1. diamond cubic Si in Fd-3m, C on Si's site next to interstitial Co, charge 0, spin 1/2, about C2v symmetry, nucleus: Si with 4 Si at 2.35 to 2.40 Å and 1 Co at 2.50 Å, 2.5 Å from the atom with the most spin: HSE06 (remark: the isotropic part lacks core polarization) principal ²⁹Si hyperfine value (smallest in size) -0.89 MHz, principal ²⁹Si hyperfine value (middle in size) -4.72 MHz, principal ²⁹Si hyperfine value (largest in size) -5.56 MHz